β-phase Si$_3$N$_4$(0001) with surface group densities of 6.0 nm⁻² (NH$_2$) and 6.0 nm⁻² (NH), reaction N-H* + VCl4 → N-VCl3* + HCl (first ligand exchange), surface cell area 1.50 nm² by RPBE//r2SCAN+rVV10 (remark: r2SCAN+rVV10 missed its lab check on barriers; a lower path may exist) -> activation barrier relative to the adsorbed state 1.06 eV, TS energy vs. separated reactants 1.31 eV, overall barrier height, largest energy difference between any state and a later, higher one, counting desorption 1.31 eV
InGaZnO4 (space group P2/m), Sn on Ga's site next to a vacancy of Ga, with its cations ordered, net spin 2 μB at charge 0 and 1 μB at charge -1 by DFT (r2SCAN) (remark: one charge is never the lowest (negative U); the spin is unsure; such energies were too low in their lab check) -> vertical emission energy for recombination of a conduction band electron with the defect in charge state 0 1.05 eV, vertical excitation energy from the VBM to the defect level, initial charge state 0 0.74 eV
SrTiO$_3$/SrHfO$_3$ superlattice (perovskite structure, (110) orientation), 2/2 SL, zero-stress cell, space group 7 (Pc), pseudocubic frame, a ≤ b by r2SCAN+rVV10 (remark: not checked against measurements; the cell is polar, so this may be a frozen ferroelectric's response; omits the quantum motion that keeps real SrTiO3 non-polar) -> point-charge polarization with formal ionic charges 11.8 μC/cm²
In-Ga-O in the amorphous phase (In:Ga at. ratio 1:2), O atom (bonded to 3 Ga; 3.39 Å from the defect) at interstitial H (charge +1; as a hydroxyl; nearest metals Ga at 2.6 Å, Ga at 2.6 Å, Ga at 2.7 Å, Ga at 3.1 Å and In at 3.3 Å) by DFT (r2SCAN) (remark: such values missed their lab check; a learned potential made the glass; includes a lasting rearrangement of the glass) -> nuclear quadrupole coupling constant C_Q of ¹⁷O 5.53 MHz, electric field gradient asymmetry parameter 0.59
gas-phase dissociation Y(NH2)(NMe2)2⁻ → Y(NMe2)2 + NH2⁻ by ωB97M-V//ωB97X-D3(BJ) (remark: not checked against measurements) -> dissociation energy (T = 0 K) 3.79 eV
amorphous SiO2 with 4.1 F per nm², etch step (*O)SiF3 + CH3F(g) → *OCH3 + SiF4(g) (CH3F breaking the last Si-O back bond; once the site has reacted with 2 HF), at the Si that starts bonded to F at 1.56, F at 1.57, F at 1.57 and O at 1.60 Å, whose 1.60 Å bond breaks, 1.45 nm² cell by r2SCAN+rVV10 (remark: one patch of a glass that a learned potential made; one site of one small amorphous model; the surface is metastable, as it has a lower form) -> new O-C bond length in the product 1.43 angstrom
interstitial hydrogen close to the interface of o-HfO$_2$(100) with amorphous SiO$_2$, 6.1 Å into the orthorhombic HfO2 from interface 2, bonded to 1 O at charge +1, bonded to 2 Hf at charge -1, Fermi level at the VBM of orthorhombic HfO2, against H2 molecules by DFT (r2SCAN) (remark: one site in one model; not checked against measurements) -> E^f (q = -1) 4.37 eV
hydroxylated anatase TiO$_2$ (001) facet with 4.7 singly coordinated OH groups per nm², Cl atom (bonded to Mo; accepting an H bond from O; one of 4 alike) of intact adsorbed MoOCl4, adsorbate coverage of 0.78 per nm² by HSE06 ΔSCF on r2SCAN+rVV10 geometries (remark: its lab check passed, but had no case like this; the real surface's full reconstruction is left out) -> Cl 2p3/2 core ionization energy (relative to the vacuum level of the surface with no adsorbate, calibrated using one experimental peak) 204.46 eV
monoclinic ZrO2 (space group P21/c), Ge on Zr's site next to La on Zr's site, charge 0, spin 1/2, about C1 symmetry, nucleus: La with 7 O at 2.24 to 2.52 Å, part of the defect, 4.46 Å from the atom with the most spin by DD-PBE0 on HSE06 geometries (remark: a lower, rearranged state exists) -> atomic spin population (Voronoi partitioning) 0.009 electrons
HCHO* → CH$_2$* + O* on Ru(0001) at a TMM precoverage of 2.9 nm⁻², 1.02 nm² cell, tmm: trimethylenemethane by RPBE//rev-vdW-DF2 (remark: the reactant is unbound in this method, so this means little) -> intrinsic activation energy of the surface step, from the adsorbed reactant 1.13 eV
w-aluminum nitride, W substituting for Al (W$_{Al}$), total magnetic moment 2 μB for q = +1 and 3 μB for q = 0 by hybrid DFT (HSE06) (remark: the spin is unsure; such barriers missed their lab check, and real ones can be far lower) -> ΔE$_b$ for h⁺ capture (Marcus), initial charge state 0 2.45 eV
amorphous In-Ga oxide (In:Ga = 3:1), In atom (neighbours O at 2.11, 2.14, 2.15, 2.20, 2.24 and 2.30 Å; nearest metal Ga at 2.96 Å; 3.69 Å from the defect) at interstitial H (charge +1; as a hydroxyl; nearest metals In at 2.7 Å, In at 2.7 Å, In at 2.8 Å, In at 2.9 Å and In at 3.0 Å) by DFT (r2SCAN) (remark: not checked against measurements; a learned potential made the glass; includes a lasting rearrangement of the glass; without the cell's charged background, about 0.2 eV higher per unit of positive charge; with the core hole its sign may differ) -> initial-state In 1s core-level binding energy shift relative to the In average in the defect-free film -0.18 eV, defect-induced initial-state shift in the In 1s binding energy of the same atom 0.18 eV